Computed values

formula & case & theory & remark & vertical photoionization energy for hole emission from charge state +1 [eV] \\
\hline
monoclinic hafnium(IV) oxide & $\mathrm{Pd_{Hf}}$ center, total spin moment of 1 μB in the +1 charge state and 0 μB in the 0 charge state & DD-r2SCAN & the host also self-traps holes; such values missed their lab check & 2.09 \\